DFT results

DFT-r2SCAN predicts that Mg<sub>3</sub>Ge<sub>2</sub>CN<sub>6</sub> (C2/m, no. 12) has a mean distance from C to its 2 nearest neighbours of 1.235 Å and a mean distance from Ge to its 2 nearest neighbours of 1.677 Å.

DFT-r2SCAN predicts that Sr<sub>2</sub>IrPtCN (F222, no. 22) has a mean distance from C to its 2 nearest neighbours of 1.867 Å.